- AlTaSe₂Te₂, free-standing 2D crystal: DFT (PBEsol) (remark: doubtful) work function 4.82 eV
- InBN2 [Cm], +3% uniaxial strain along [010]: DFT (r2SCAN) computed band gap 0.65 eV